According to ωB97M-V/SMD//B3LYP-D4, the third transition state in the aqueous oxidation of the Ge-Ge bond of GeH(GeH3)(OH)-GeH3 (a cluster model of germanium) by H2O2 with HCl (3 further explicit waters, etchant at 1 mol/L, its parts already together, multistep oxidation; at this point: 2 Ge-O bonds form, Ge-Ge breaks, O-O breaks and H transfer) has a Wiberg bond index of the Ge–Ge bond to the leaving group of 0.75, an intrinsic atomic orbital (IAO) charge on the Ge center of 0.63 e, a q$_{IAO}$(leaving Ge) of 0.33 e and a bond order (Wiberg) of the nascent Ge–O bond of 0.06. According to ωB97M-V/SMD//B3LYP-D4, the first transition state in the aqueous cleavage of the Ge-Ge bond of Ge(GeH3)2(OH)-GeH3 (a cluster model of germanium) by water (helped by H3PO4) (3 further explicit waters, etchant at 1 mol/L, direct path with no adduct; at this point: Ge-O forms, Ge-Ge breaks and 2 H transfers) has a Wiberg bond index of the Ge–Ge bond to the leaving group of 0.16, an intrinsic atomic orbital (IAO) charge on the Ge center of 0.81 e, a q$_{IAO}$(leaving Ge) of -0.36 e and a bond order (Wiberg) of the nascent Ge–O bond of 0.71. At the ωB97M-V/SMD//B3LYP-D4 level, the first transition state in the aqueous cleavage of the Ge-Ge bond of Ge(GeH3)2(OH)-GeH3 (a cluster model of germanium) by water (helped by NH3) (3 further explicit waters, etchant at 1 mol/L, associative path; at this point: Ge-O forms and H transfer) shows a Wiberg bond index of the Ge–Ge bond to the leaving group of 0.96, an intrinsic atomic orbital (IAO) charge on the Ge center of 0.44 e, a q$_{IAO}$(leaving Ge) of 0.26 e and a bond order (Wiberg) of the nascent Ge–O bond of 0.16. At the ωB97M-V/SMD//B3LYP-D4 level, the second intermediate in the aqueous oxidation of the Ge-Ge bond of GeH(OH)2-GeH3 (a cluster model of germanium) by H2SO5 (3 further explicit waters, etchant at 1 mol/L, its parts already together, multistep oxidation; at this point: adduct) shows a Wiberg bond index of the Ge–Ge bond to the leaving group of 0.93, an intrinsic atomic orbital (IAO) charge on the Ge center of 1.01 e and a q$_{IAO}$(leaving Ge) of 0.29 e. According to ωB97M-V/SMD//B3LYP-D4, the transition state in the aqueous oxidation of the Ge-Ge bond of Ge(GeH3)2(OH)-GeH3 (a cluster model of germanium) by ClO⁻ (3 further explicit waters, etchant at 1 mol/L, one-step oxidation; at this point: 2 Ge-O bonds form, Ge-Ge breaks and O-Cl breaks) has a Wiberg bond index of the Ge–Ge bond to the leaving group of 0.76, an intrinsic atomic orbital (IAO) charge on the Ge center of 0.60 e, a q$_{IAO}$(leaving Ge) of 0.23 e and a bond order (Wiberg) of the nascent Ge–O bond of 0.43. At the ωB97M-V/SMD//B3LYP-D4 level, the first transition state in the aqueous cleavage of the Ge-Ge bond of GeH(OH)2-GeH3 (a cluster model of germanium) by HF with H3O⁺ (3 further explicit waters, etchant at 1 mol/L, its parts already together, associative path; at this point: Ge-F forms and 2 H transfers) shows a Wiberg bond index of the Ge–Ge bond to the leaving group of 0.94, an intrinsic atomic orbital (IAO) charge on the Ge center of 1.05 e, a q$_{IAO}$(leaving Ge) of 0.27 e and a bond order (Wiberg) of the nascent Ge–F bond of 0.23.